formula, symmetry, system, theory, calculated bandgap [eV]
WRuCu2Al6 (0 1 0) surface, No. 38, film thickness 8.5 Å, HSE06 hybrid DFT, 0.00
SrZrO3 (0 0 1) surface, No. 15, film thickness 8.3 Å, HSE06 hybrid DFT, 5.00